Calculated properties

1. 180° polarization domain wall on (21-30) in wurtzite-structure AgI, an IDB* broken by a kink at every 2.5 cells, which steps forward by shifting these kinks along, with both directions across the polar axis strained by +3%: r2SCAN+rVV10 mean bond length of Ag (inside a domain) 2.846 Å, mean bond length of Ag (at the wall) 2.864 Å, mean bond length of Ag (at the moving wall's transition state) 2.856 Å